r2SCAN+rVV10 predicts that Tl2SnF2Br4 (C2/m) has a mean nearest-neighbour distance of Br of 2.600 angstrom.
rev-vdW-DF2 gives triclinic TaGaOBr₃Cl (P1) a mean nearest-neighbour distance of Br of 2.569 angstrom.